DFT results

GaInAs$_2$, indium recoil atom, CuAu-ordered zinc blende structure, bonded to 4 As, 144-atom cell at 0 K, kicked along [-0.52 -0.3 1], 24° from pointing at a bonded neighbour, on a line that passes 1.1 Å from the As atom 2.4 Å ahead by r2SCAN molecular dynamics (remark: not checked against measurements; from the kinematics of one head-on collision with a free atom) -> minimum incident H ion energy to transfer the threshold displacement energy (any surviving defect) 475 eV, minimum incident He ion energy to transfer the threshold displacement energy (any surviving defect) 126 eV, minimum incident B ion energy to transfer the threshold displacement energy (any surviving defect) 52.1 eV, minimum incident F ion energy to transfer the threshold displacement energy (any surviving defect) 33.7 eV, minimum incident Ar ion energy to transfer the threshold displacement energy (any surviving defect) 21.4 eV, minimum incident As ion energy to transfer the threshold displacement energy (any surviving defect) 17.2 eV
BN (boron nitride), nitrogen recoil atom, hexagonal BN structure, bonded to 3 B, 192-atom cell at 0 K, at r2SCAN+rVV10's lattice, kicked about 3° off [10-10], 57° from pointing at a bonded neighbour, on a line that passes 0.1 Å from the B atom 2.9 Å ahead by r2SCAN molecular dynamics (remark: not checked against measurements; from the kinematics of one head-on collision with a free atom) -> minimum incident H ion energy to transfer the threshold displacement energy (any surviving defect) 124 eV, minimum incident He ion energy to transfer the threshold displacement energy (any surviving defect) 45.0 eV, minimum incident B ion energy to transfer the threshold displacement energy (any surviving defect) 31.6 eV, minimum incident F ion energy to transfer the threshold displacement energy (any surviving defect) 31.8 eV, minimum incident Ar ion energy to transfer the threshold displacement energy (any surviving defect) 40.5 eV, minimum incident As ion energy to transfer the threshold displacement energy (any surviving defect) 58.6 eV